DFT results

Q: What does r2SCAN give for Ga2Np (space group P6/mmm, No. 191)?
A: The density is 9.57 g/cm³, the energy above competing phases is -75 meV/atom, the cohesive energy is 3.90 eV/atom and the states at Fermi level is 0.50 per eV per atom.